First-principles data

| Crystal | Space group | Case | Method | Result |
|---|---|---|---|---|
| La2GaTe | P4/mmm | - | r2SCAN | enthalpy of formation -1.18 eV per atom |
| Bi2 O2 Se3 Sr2 | C2/m, no. 12 | (001) biaxial strain, ε = -1.5% | HSE06 | longest Sr–X distance (X = first-shell neighbor) 2.501 Å; out-of-plane strain normal to (001) 0.917 % |
| InAl4BAs6 | P3m1 | - | GFN1-xTB (tight binding) | softest optical mode frequency at q = 0 (negative if unstable) -33.82 cm⁻¹ |
| La2SnBr2 | P-3m1 | - | r2SCAN+D3(BJ) | bulk modulus B_0 25 GPa |